Formula & Space group & System & Method & Calculated band gap [eV] \\
\hline
tetragonal Ge$_{5}$SiN$_{8}$ & I-4 & (001)-plane biaxial strain: +1% & HSE06@PBE & 3.62 \\